Relaxed structures from a DFT study of interstitial C near the interface of SiO2 on the polar faces of 4H-SiC (model 3)

They can include metastable forms and reference structures, such as a clean host or a free molecule. Learned potentials proposed many of the starting structures, and made any amorphous part.

A periodic cell (C92H8O62Si119, charge -2), relaxed in r2SCAN:
281
Lattice="11.0972 0 0 -0.4268 11.089 0 -0.2774 0.1456 26.3739" pbc="T T T"
C 4.119 4.505 0.591
C 3.266 7.493 0.571
C 0.031 0.061 0.734
C 8.023 0.797 0.662
C 5.023 1.534 0.684
C 1.952 2.193 0.737
C 10.123 3.021 0.713
C 7.13 3.775 0.664
C 1.148 5.229 0.727
C 6.306 6.718 0.743
C 5.501 9.654 0.662
C 9.291 5.976 0.778
C 0.326 8.182 0.774
C 8.502 8.994 0.807
C 2.41 10.418 0.826
Si 3.71 2.761 1.225
Si 9.764 1.272 1.266
Si 6.73 2.037 1.301
Si 0.719 3.506 1.325
Si 8.843 4.251 1.312
Si 5.845 4.991 1.296
Si 2.86 5.747 1.254
Si 8.023 7.213 1.332
Si 5.005 7.949 1.289
Si 4.183 10.893 1.273
Si -0.11 6.465 1.356
Si 2.023 8.665 1.362
Si 10.222 9.454 1.395
Si 7.165 10.193 1.362
Si 1.619 0.552 1.608
C 3.717 2.768 3.148
C 9.723 1.283 3.184
C 6.72 2.03 3.185
C 0.741 3.506 3.213
C 8.848 4.244 3.2
C 5.853 4.988 3.18
C 2.88 5.737 3.161
C -0.103 6.466 3.234
C 8.01 7.224 3.213
C 5.003 7.948 3.182
C 2.035 8.672 3.243
C 7.158 10.171 3.227
C 4.164 10.896 3.183
C 10.17 9.432 3.266
C 1.609 0.55 3.393
Si 6.295 0.307 3.843
Si 8.432 2.517 3.831
Si 5.431 3.264 3.815
Si 2.454 4.007 3.821
Si 7.57 5.482 3.831
Si 4.579 6.222 3.826
Si 6.717 8.439 3.843
Si 3.339 1.056 3.878
Si 0.305 1.799 3.898
Si 10.558 4.743 3.852
Si 1.606 6.95 3.862
Si 9.719 7.702 3.87
Si 3.738 9.176 3.854
Si 0.762 9.891 3.933
Si 8.873 10.66 3.865
C 6.296 0.304 5.729
C 8.431 2.518 5.722
C 5.438 3.262 5.708
C 2.459 4.004 5.718
C 10.563 4.745 5.737
C 7.571 5.481 5.72
C 4.584 6.221 5.717
C 1.609 6.954 5.748
C 6.716 8.436 5.73
C 3.738 9.18 5.743
C 8.864 10.654 5.749
C 3.327 1.052 5.757
C 0.314 1.791 5.769
C 9.713 7.699 5.753
C 0.758 9.902 5.796
Si 1.607 0.554 6.395
Si 9.705 1.291 6.384
Si 6.719 2.031 6.356
Si 3.74 2.779 6.375
Si 0.75 3.52 6.377
Si 8.855 4.249 6.359
Si 5.863 4.988 6.355
Si 2.886 5.724 6.375
Si -0.1 6.469 6.383
Si 8 7.205 6.369
Si 5.011 7.941 6.374
Si 2.039 8.674 6.404
Si 10.139 9.419 6.403
Si 7.151 10.159 6.371
Si 4.169 10.902 6.385
C 9.707 1.287 8.25
C 6.717 2.03 8.229
C 3.733 2.776 8.248
C 0.752 3.52 8.248
C 8.859 4.254 8.23
C 5.861 4.987 8.231
C 8.005 7.209 8.242
C 7.151 10.154 8.246
C 1.602 0.55 8.269
C 2.885 5.725 8.256
C -0.092 6.479 8.26
C 5.008 7.935 8.253
C 2.036 8.678 8.282
C 10.142 9.423 8.277
C 4.163 10.899 8.258
Si 10.984 0.061 8.918
Si 7.995 0.796 8.885
Si 5.011 1.543 8.896
Si 2.025 2.282 8.898
Si 10.137 3.013 8.878
Si 7.146 3.757 8.868
Si 4.158 4.495 8.91
Si 1.18 5.241 8.906
Si 9.295 5.985 8.88
Si 6.302 6.708 8.887
Si 3.304 7.44 8.925
Si 0.327 8.202 8.935
Si 8.438 8.928 8.912
Si 5.443 9.661 8.89
Si 2.458 10.406 8.915
C 10.134 3.006 10.743
C 7.154 3.76 10.727
C 9.314 5.993 10.745
C 10.979 0.065 10.806
C 7.983 0.792 10.752
C 5.006 1.541 10.772
C 2.015 2.281 10.764
C 4.153 4.493 10.793
C 1.176 5.244 10.793
C 6.309 6.704 10.755
C 3.296 7.433 10.825
C 0.338 8.218 10.84
C 8.451 8.927 10.8
C 5.441 9.651 10.763
C 2.459 10.408 10.801
Si 8.864 4.259 11.347
Si 1.598 0.561 11.414
Si 9.664 1.296 11.417
Si 6.713 2.059 11.41
Si 3.728 2.768 11.448
Si 0.732 3.511 11.391
Si 5.885 4.963 11.42
Si -0.091 6.485 11.44
Si 8.021 7.18 11.415
Si 5.025 7.917 11.396
Si 7.15 10.154 11.393
Si 4.179 10.899 11.404
Si 2.874 5.696 11.481
Si 2.051 8.697 11.493
Si 10.145 9.444 11.493
C 6.719 2.054 13.237
C 8.9 4.275 13.154
C 5.891 4.955 13.243
C 1.592 0.567 13.29
C 9.637 1.285 13.307
C 3.679 2.741 13.3
C 0.7 3.517 13.259
C -0.059 6.503 13.332
C 8.04 7.166 13.289
C 5.027 7.885 13.258
C 7.135 10.127 13.258
C 4.198 10.887 13.281
C 2.869 5.669 13.433
C 2.085 8.714 13.433
C 10.16 9.462 13.447
Si 6.329 0.364 13.826
Si 0.243 1.788 13.808
Si 6.746 8.365 13.821
Si 3.335 1.028 13.867
Si 8.382 2.63 13.914
Si 10.532 4.775 13.862
Si 7.602 5.377 13.934
Si 4.649 6.129 13.887
Si 2.384 3.884 14.001
Si 1.641 6.979 14.027
Si 9.713 7.691 13.966
Si 3.866 9.163 13.969
Si 0.801 9.987 14.047
Si 8.785 10.664 13.973
Si 5.408 3.251 14.149
O 0.115 1.837 15.423
H 9.687 7.642 15.449
O 6.705 8.222 15.449
O 6.429 0.423 15.454
O 3.393 0.842 15.497
O 10.525 4.942 15.499
O 4.779 6.082 15.51
C 8.086 3.242 15.642
O 2.07 3.602 15.645
O 4.228 9.123 15.609
O 8.491 10.645 15.612
C 7.719 4.536 15.658
O 1.695 7.142 15.682
O 1.008 10.227 15.701
Si 1.023 2.633 16.487
Si 5.562 8.712 16.492
Si 7.153 11.032 16.471
Si 2.395 0.165 16.563
H 7.392 5.04 16.562
Si 10.541 4.86 17.098
Si 4.677 6.067 17.095
Si 1.826 6.735 17.239
O 1.701 1.431 17.328
O 6.357 9.864 17.309
O 0.02 3.4 17.502
O 3.151 5.886 17.538
O 8.021 1.005 17.576
O 5.212 7.536 17.555
O 0.595 5.837 17.654
O 5.461 4.881 17.836
O 2.729 10.536 17.795
O 9.34 5.48 18.022
O 1.805 7.893 18.383
Si 7.623 1.652 18.955
O 7.025 3.149 18.97
Si 5.731 4.081 19.191
Si 9.648 6.255 19.428
Si 2.594 10.527 19.402
O 10.507 7.652 19.454
O 6.54 0.692 19.727
O 4.478 3.162 19.662
Si 0.915 8.226 19.699
O 8.99 1.676 19.836
O 1.171 9.835 19.846
O 3.844 9.608 19.913
O 8.197 6.665 20.009
O 3.081 0.923 20.071
O 6.022 5.175 20.36
O 10.416 5.159 20.374
O 5.892 7.849 20.511
Si 3.856 2.162 20.774
Si 6.791 6.53 20.773
Si 4.794 8.923 21.024
O 1.382 7.615 21.146
Si 6.282 0.596 21.323
Si 9.031 1.725 21.431
O 5.018 1.521 21.713
O 2.918 3.026 21.77
Si 10.356 4.505 21.841
O 5.592 10.143 21.759
O 9.389 3.215 21.918
O 10.124 0.692 22.021
O 7.598 1.229 22.034
O 3.833 8.116 22.042
O 2.803 5.687 22.091
Si 2.482 7.269 22.277
O 7.127 6.389 22.364
O 0.697 4.136 22.458
Si 2.3 4.243 22.623
O 9.68 5.6 22.803
O 8.73 9.649 23.25
Si 8.27 6.009 23.427
Si 9.495 11.069 23.445
O 2.019 7.596 23.84
O -0.132 11.013 24.111
O 2.712 4.189 24.208
O 8.655 7.292 24.316
Si 8.046 8.754 24.413
O 9.032 0.838 24.477
O 7.785 4.912 24.486
O 6.44 8.628 24.509
O 5.288 4.152 24.596
O 7.139 2.438 24.658
O 4.08 6.415 24.746
O 3.952 9.123 24.674
O 5.955 11.113 24.657
Si 3.164 7.739 25.036
Si 3.921 4.832 25.101
Si 7.588 1 25.188
Si 6.764 3.889 25.188
Si 5.376 9.685 25.183
Si 0.816 0.397 25.556
O 1.356 1.973 25.688
O 8.527 9.455 25.78
O 1.743 10.556 25.774
H 4.753 1.663 25.959
H 9.878 3.19 25.989
H 0.818 5.368 26.002
H 6.047 6.861 26.023
H 0.048 8.34 26.05
H 9.049 6.134 26.064

A periodic cell (C92H8O62Si119, charge -2), relaxed in r2SCAN:
281
Lattice="11.0972 0 0 -0.4268 11.089 0 -0.2774 0.1456 26.3739" pbc="T T T"
C 4.12 4.504 0.592
C 3.269 7.49 0.568
C 0.034 0.06 0.73
C 8.025 0.796 0.657
C 5.024 1.533 0.681
C 1.954 2.192 0.734
C 10.125 3.02 0.711
C 7.13 3.772 0.663
C 1.15 5.228 0.727
C 6.309 6.716 0.741
C 5.504 9.652 0.658
C 9.294 5.973 0.778
C 0.328 8.179 0.772
C 8.505 8.994 0.805
C 2.411 10.416 0.821
Si 3.712 2.759 1.223
Si 9.767 1.271 1.262
Si 6.732 2.035 1.299
Si 0.722 3.505 1.323
Si 8.845 4.249 1.311
Si 5.846 4.99 1.295
Si 2.861 5.746 1.254
Si 8.026 7.211 1.328
Si 5.008 7.947 1.286
Si 4.184 10.891 1.269
Si -0.108 6.462 1.356
Si 2.025 8.663 1.358
Si 10.226 9.453 1.393
Si 7.168 10.192 1.359
Si 1.622 0.551 1.604
C 3.719 2.767 3.147
C 9.726 1.282 3.18
C 6.723 2.029 3.182
C 0.744 3.504 3.211
C 8.851 4.242 3.199
C 5.856 4.987 3.178
C 2.882 5.736 3.161
C -0.1 6.464 3.234
C 8.013 7.223 3.21
C 5.006 7.946 3.179
C 2.038 8.67 3.24
C 7.16 10.169 3.224
C 4.165 10.894 3.179
C 10.175 9.431 3.264
C 1.612 0.549 3.389
Si 6.297 0.306 3.838
Si 8.435 2.515 3.828
Si 5.434 3.263 3.812
Si 2.456 4.006 3.82
Si 7.573 5.481 3.829
Si 4.581 6.22 3.824
Si 6.721 8.437 3.839
Si 3.741 9.173 3.849
Si 3.342 1.054 3.874
Si 0.308 1.798 3.895
Si 10.561 4.741 3.852
Si 1.608 6.948 3.862
Si 9.723 7.7 3.869
Si 0.767 9.891 3.93
Si 8.877 10.658 3.861
C 6.299 0.303 5.722
C 8.435 2.517 5.718
C 5.441 3.262 5.704
C 2.46 4.004 5.718
C 10.568 4.743 5.738
C 7.576 5.479 5.718
C 4.587 6.22 5.715
C 1.611 6.952 5.749
C 6.721 8.432 5.725
C 3.741 9.177 5.738
C 8.869 10.653 5.744
C 3.331 1.052 5.754
C 0.32 1.792 5.767
C 9.718 7.697 5.751
C 0.764 9.904 5.793
Si 1.613 0.556 6.394
Si 9.711 1.291 6.379
Si 6.722 2.031 6.35
Si 3.742 2.78 6.37
Si 0.754 3.518 6.382
Si 8.859 4.247 6.359
Si 5.866 4.987 6.352
Si 2.889 5.723 6.376
Si -0.098 6.467 6.386
Si 8.005 7.202 6.368
Si 5.015 7.938 6.369
Si 2.042 8.672 6.402
Si 10.147 9.419 6.396
Si 7.153 10.156 6.359
Si 4.172 10.899 6.377
C 9.715 1.288 8.244
C 6.719 2.029 8.223
C 3.735 2.779 8.243
C 8.865 4.25 8.229
C 5.865 4.986 8.228
C 8.011 7.205 8.241
C 5.012 7.932 8.248
C 7.153 10.151 8.229
C 4.165 10.894 8.248
C 1.609 0.556 8.272
C 0.757 3.518 8.258
C 2.888 5.724 8.258
C -0.091 6.475 8.265
C 2.038 8.675 8.28
C 10.153 9.424 8.267
Si 10.992 0.062 8.915
Si 8.004 0.791 8.861
Si 5.006 1.54 8.877
Si 2.036 2.285 8.91
Si 10.139 3.014 8.888
Si 7.154 3.761 8.864
Si 4.163 4.494 8.912
Si 1.183 5.24 8.914
Si 9.297 5.975 8.891
Si 6.305 6.705 8.885
Si 3.308 7.439 8.924
Si 0.329 8.198 8.935
Si 8.447 8.933 8.893
Si 5.447 9.657 8.879
Si 2.46 10.403 8.91
C 7.998 0.783 10.719
C 4.996 1.534 10.746
C 7.16 3.76 10.722
C -0.108 0.068 10.804
C 2.035 2.288 10.794
C 10.135 3.009 10.758
C 4.163 4.495 10.799
C 1.178 5.243 10.802
C 9.312 5.98 10.761
C 6.311 6.702 10.753
C 3.297 7.432 10.823
C 0.336 8.21 10.843
C 8.463 8.937 10.761
C 5.444 9.646 10.753
C 2.456 10.402 10.795
Si 6.724 2.034 11.325
Si 1.606 0.56 11.419
Si 9.672 1.296 11.412
Si 0.733 3.516 11.406
Si 8.852 4.26 11.403
Si 5.906 4.973 11.428
Si 8.027 7.196 11.4
Si 5.027 7.91 11.396
Si 7.164 10.148 11.362
Si 4.176 10.891 11.385
Si 3.75 2.776 11.46
Si 2.877 5.697 11.485
Si -0.096 6.478 11.457
Si 2.047 8.691 11.489
Si 10.147 9.445 11.486
C 6.728 2.003 13.123
C 8.874 4.271 13.226
C 8.05 7.231 13.223
C 7.149 10.131 13.22
C 1.61 0.579 13.297
C 9.643 1.285 13.303
C 0.71 3.519 13.275
C 5.906 4.951 13.257
C 5.029 7.872 13.263
C 4.191 10.874 13.259
C 3.753 2.761 13.379
C 2.867 5.674 13.435
C -0.072 6.492 13.357
C 2.079 8.709 13.427
C 10.17 9.472 13.44
Si 6.33 0.329 13.768
Si 0.247 1.792 13.815
Si 6.757 8.379 13.795
Si 3.357 1.019 13.884
Si 8.347 2.601 13.889
Si 10.507 4.761 13.892
Si 4.652 6.114 13.904
Si 5.569 3.221 13.952
Si 2.387 3.901 14.017
Si 1.631 6.977 14.031
Si 9.692 7.703 13.959
Si 3.857 9.151 13.956
Si 0.805 9.991 14.042
Si 8.79 10.663 13.961
Si 7.62 5.507 14.116
O 6.407 0.331 15.397
O 0.117 1.846 15.431
H 9.639 7.656 15.441
O 6.689 8.293 15.424
O 3.419 0.842 15.514
O 10.436 4.867 15.528
O 4.729 5.965 15.533
C 7.762 3.003 15.598
C 6.424 3.155 15.649
O 4.192 9.127 15.597
O 8.486 10.658 15.601
O 2.078 3.612 15.663
O 1.698 7.137 15.685
O 1.017 10.234 15.697
Si 7.133 11.021 16.448
Si 1.021 2.639 16.501
Si 5.543 8.746 16.468
Si 2.402 0.164 16.567
H 5.903 3.445 16.551
Si 10.503 4.839 17.12
Si 4.66 6.088 17.121
Si 1.804 6.731 17.245
O 1.713 1.435 17.327
O 6.336 9.88 17.318
O 7.963 1.032 17.538
O 0.027 3.395 17.532
O 5.177 7.571 17.518
O 0.557 5.843 17.632
O 3.133 5.894 17.57
O 2.722 10.53 17.803
O 5.467 4.977 17.948
O 9.305 5.449 18.048
O 1.774 7.892 18.385
Si 7.593 1.644 18.943
O 6.998 3.144 18.981
Si 5.729 4.098 19.257
Si 9.627 6.247 19.437
Si 2.576 10.522 19.409
O 10.483 7.647 19.459
O 6.517 0.679 19.715
O 4.464 3.173 19.684
Si 0.889 8.225 19.704
O 8.969 1.649 19.812
O 1.15 9.835 19.849
O 3.822 9.599 19.921
O 8.182 6.657 20.03
O 3.068 0.922 20.072
O 10.415 5.165 20.385
O 6.045 5.136 20.466
O 5.862 7.822 20.502
Si 3.844 2.156 20.785
Si 6.785 6.529 20.809
Si 4.776 8.907 21.023
O 1.362 7.618 21.153
Si 6.27 0.578 21.314
Si 9.021 1.709 21.409
O 5.008 1.504 21.713
O 5.587 10.124 21.75
O 2.908 3.014 21.788
Si 10.343 4.491 21.843
O 9.374 3.201 21.888
O 10.118 0.684 22.005
O 7.59 1.211 22.017
O 3.818 8.102 22.044
O 2.772 5.678 22.091
Si 2.463 7.262 22.28
O 7.131 6.45 22.4
O 0.679 4.113 22.467
Si 2.282 4.233 22.632
O 9.664 5.577 22.813
O 8.738 9.646 23.247
Si 8.27 6.022 23.447
Si 9.497 11.069 23.435
O 2.013 7.592 23.846
O -0.129 11.023 24.102
O 2.7 4.189 24.216
O 8.685 7.296 24.336
Si 8.059 8.755 24.417
O 9.031 0.839 24.465
O 7.763 4.929 24.497
O 6.453 8.625 24.512
O 5.277 4.134 24.597
O 7.146 2.441 24.653
O 4.08 6.409 24.741
O 3.961 9.115 24.668
O 5.958 11.111 24.652
Si 3.167 7.734 25.034
Si 3.916 4.827 25.102
Si 7.59 1 25.182
Si 6.756 3.887 25.189
Si 5.383 9.681 25.18
Si 0.818 0.397 25.551
O 1.359 1.972 25.685
O 8.531 9.466 25.781
O 1.743 10.554 25.768
H 4.754 1.662 25.956
H 9.88 3.19 25.986
H 0.819 5.368 26.002
H 6.049 6.858 26.02
H 0.048 8.334 26.048
H 9.056 6.131 26.065

A periodic cell (C92H8O62Si119, charge -2), relaxed in r2SCAN:
281
Lattice="11.0972 0 0 -0.4268 11.089 0 -0.2774 0.1456 26.3739" pbc="T T T"
C 4.119 4.497 0.596
C 3.269 7.485 0.57
C 0.034 0.053 0.735
C 8.025 0.79 0.662
C 5.024 1.526 0.685
C 1.954 2.185 0.737
C 10.124 3.014 0.713
C 7.128 3.765 0.666
C 1.149 5.222 0.728
C 6.307 6.71 0.745
C 5.503 9.646 0.661
C 9.293 5.968 0.777
C 0.328 8.174 0.774
C 8.505 8.985 0.806
C 2.412 10.411 0.829
Si 3.711 2.753 1.227
Si 9.767 1.265 1.266
Si 6.731 2.029 1.303
Si 0.721 3.499 1.325
Si 8.843 4.244 1.311
Si 5.845 4.983 1.298
Si 2.86 5.74 1.256
Si 8.024 7.205 1.333
Si 5.007 7.941 1.29
Si 4.185 10.886 1.274
Si -0.109 6.457 1.356
Si 2.025 8.658 1.362
Si 10.224 9.446 1.396
Si 7.168 10.185 1.361
Si 1.621 0.545 1.609
C 3.718 2.761 3.15
C 9.724 1.277 3.184
C 6.722 2.023 3.186
C 0.742 3.499 3.213
C 8.848 4.238 3.199
C 5.854 4.981 3.181
C 2.881 5.731 3.163
C -0.102 6.46 3.234
C 8.011 7.217 3.213
C 5.005 7.941 3.182
C 2.037 8.665 3.243
C 7.159 10.164 3.227
C 4.165 10.889 3.184
C 10.172 9.426 3.266
C 1.611 0.544 3.394
Si 6.296 0.3 3.845
Si 8.434 2.511 3.831
Si 5.432 3.257 3.816
Si 2.455 4.001 3.821
Si 7.571 5.476 3.832
Si 4.579 6.216 3.827
Si 6.719 8.433 3.843
Si 3.341 1.049 3.879
Si 0.306 1.793 3.898
Si 10.559 4.737 3.852
Si 1.606 6.944 3.864
Si 9.72 7.695 3.871
Si 3.739 9.169 3.854
Si 0.764 9.885 3.933
Si 8.874 10.654 3.865
C 6.298 0.299 5.729
C 8.432 2.514 5.721
C 5.439 3.258 5.708
C 2.46 4 5.718
C 10.564 4.741 5.736
C 7.573 5.477 5.72
C 4.585 6.217 5.717
C 1.609 6.95 5.749
C 6.718 8.431 5.731
C 3.739 9.175 5.743
C 8.865 10.649 5.748
C 3.328 1.047 5.757
C 0.315 1.787 5.768
C 9.714 7.694 5.753
C 0.759 9.898 5.796
Si 1.609 0.55 6.395
Si 9.706 1.286 6.383
Si 6.72 2.027 6.357
Si 3.741 2.775 6.375
Si 0.751 3.516 6.376
Si 8.856 4.244 6.36
Si 5.864 4.984 6.355
Si 2.886 5.72 6.375
Si -0.1 6.465 6.385
Si 8.002 7.201 6.37
Si 5.012 7.937 6.374
Si 2.04 8.669 6.405
Si 10.14 9.414 6.402
Si 7.152 10.154 6.371
Si 4.17 10.898 6.386
C 9.708 1.282 8.247
C 6.717 2.026 8.228
C 3.734 2.772 8.247
C 0.753 3.518 8.245
C 8.861 4.248 8.23
C 5.862 4.983 8.231
C 8.008 7.204 8.244
C 7.152 10.15 8.246
C 1.604 0.547 8.268
C 2.885 5.723 8.255
C -0.093 6.476 8.262
C 5.009 7.933 8.253
C 2.036 8.675 8.283
C 10.142 9.419 8.276
C 4.164 10.896 8.258
Si 10.987 0.058 8.917
Si 7.997 0.795 8.884
Si 5.011 1.54 8.897
Si 2.025 2.279 8.898
Si 10.139 3.007 8.876
Si 7.148 3.753 8.869
Si 4.158 4.491 8.907
Si 1.18 5.237 8.905
Si 9.296 5.976 8.884
Si 6.302 6.705 8.886
Si 3.304 7.438 8.925
Si 0.328 8.2 8.937
Si 8.439 8.926 8.911
Si 5.443 9.659 8.889
Si 2.459 10.403 8.916
C 7.984 0.793 10.748
C 10.136 3 10.737
C 7.154 3.759 10.727
C 10.98 0.063 10.802
C 5.006 1.54 10.773
C 2.015 2.279 10.764
C 4.151 4.49 10.789
C 1.175 5.24 10.79
C 9.314 5.984 10.754
C 6.308 6.704 10.754
C 3.296 7.432 10.824
C 0.338 8.216 10.842
C 8.452 8.926 10.8
C 5.442 9.653 10.762
C 2.46 10.406 10.803
Si 1.597 0.56 11.415
Si 9.664 1.296 11.42
Si 6.717 2.062 11.412
Si 3.726 2.768 11.447
Si 0.729 3.508 11.39
Si 8.866 4.245 11.355
Si 5.879 4.963 11.413
Si -0.088 6.482 11.443
Si 8.022 7.182 11.407
Si 5.023 7.92 11.394
Si 7.151 10.16 11.388
Si 4.179 10.9 11.406
Si 2.872 5.694 11.477
Si 2.052 8.697 11.496
Si 10.148 9.447 11.493
C 6.716 2.072 13.238
C 8.892 4.281 13.163
C 5.881 4.97 13.235
C 1.592 0.571 13.291
C 9.633 1.294 13.302
C 3.675 2.749 13.3
C 0.693 3.52 13.26
C -0.059 6.506 13.336
C 8.039 7.186 13.28
C 5.026 7.896 13.253
C 7.135 10.143 13.253
C 4.198 10.893 13.286
C 2.861 5.672 13.42
C 2.087 8.717 13.439
C 10.161 9.469 13.447
Si 6.329 0.38 13.821
Si 0.236 1.79 13.803
Si 6.743 8.383 13.811
Si 3.334 1.036 13.87
Si 10.527 4.778 13.867
Si 7.591 5.424 13.886
Si 4.638 6.14 13.875
Si 8.364 2.663 13.971
Si 2.377 3.89 13.998
Si 1.644 6.98 14.031
Si 9.715 7.7 13.969
Si 3.868 9.168 13.979
Si 0.803 9.992 14.05
Si 8.788 10.676 13.966
Si 5.405 3.261 14.142
O 0.109 1.834 15.421
H 9.684 7.653 15.45
O 6.723 8.262 15.434
O 6.441 0.444 15.453
O 3.393 0.851 15.501
O 10.512 4.956 15.502
O 4.72 6.102 15.492
O 2.059 3.608 15.643
C 7.607 4.845 15.618
O 4.239 9.117 15.62
O 8.495 10.653 15.612
C 7.927 3.549 15.691
O 1.716 7.131 15.685
O 1.01 10.233 15.706
Si 1.012 2.637 16.483
Si 5.579 8.691 16.493
Si 7.148 11.009 16.463
Si 2.395 0.174 16.567
H 7.82 2.963 16.591
Si 10.56 4.887 17.1
Si 4.74 6.03 17.078
Si 1.876 6.725 17.243
O 1.694 1.44 17.329
O 6.358 9.861 17.316
O 7.979 1.048 17.534
O -0.014 3.398 17.483
O 5.282 7.498 17.546
O 3.209 5.9 17.558
O 0.651 5.812 17.656
O 5.464 4.809 17.819
O 2.736 10.55 17.8
O 9.372 5.493 18.037
O 1.827 7.892 18.381
Si 7.613 1.599 18.973
O 7.037 3.103 19.005
Si 5.746 4.058 19.191
Si 9.666 6.265 19.438
O 10.525 7.66 19.448
Si 2.604 10.523 19.406
O 6.539 0.63 19.73
O 4.496 3.146 19.688
Si 0.934 8.223 19.694
O 8.999 1.585 19.819
O 1.182 9.832 19.846
O 3.852 9.6 19.918
O 8.22 6.677 20.027
O 3.09 0.915 20.085
O 6.049 5.166 20.34
O 10.44 5.178 20.391
O 5.899 7.838 20.503
Si 3.869 2.147 20.793
Si 6.804 6.524 20.766
Si 4.797 8.901 21.026
O 1.392 7.61 21.145
Si 6.288 0.56 21.334
Si 9.046 1.688 21.414
O 5.033 1.496 21.724
O 2.933 3.006 21.794
Si 10.359 4.484 21.837
O 5.594 10.113 21.778
O 9.393 3.191 21.857
O 10.144 0.676 22.026
O 7.612 1.199 22.024
O 3.842 8.086 22.04
O 2.79 5.666 22.094
Si 2.484 7.251 22.277
O 7.125 6.376 22.36
O 0.693 4.099 22.46
Si 2.295 4.223 22.633
O 9.668 5.548 22.822
O 8.732 9.642 23.249
Si 8.262 5.995 23.427
Si 9.502 11.056 23.45
O 2.025 7.584 23.84
O -0.126 10.997 24.116
O 2.699 4.183 24.221
O 8.667 7.282 24.302
Si 8.052 8.742 24.412
O 9.038 0.83 24.477
O 7.756 4.922 24.499
O 6.447 8.617 24.514
O 5.273 4.119 24.601
O 7.151 2.433 24.655
O 4.085 6.401 24.747
O 3.959 9.11 24.671
O 5.962 11.104 24.656
Si 3.17 7.727 25.035
Si 3.916 4.819 25.107
Si 7.593 0.993 25.187
Si 6.754 3.877 25.192
Si 5.382 9.676 25.183
Si 0.821 0.387 25.559
O 1.359 1.963 25.688
O 8.535 9.441 25.779
O 1.748 10.548 25.776
H 4.754 1.655 25.96
H 9.88 3.183 25.988
H 0.82 5.362 26.003
H 6.049 6.851 26.024
H 9.051 6.129 26.062
H 0.05 8.332 26.05
